Calculated properties

| crystal | space group | theory | remark | highest zone-center phonon frequency [cm⁻¹] |
|---|---|---|---|---|
| Rb2UO4 | Cmmm | PBEsol | without LO-TO splitting | 694 |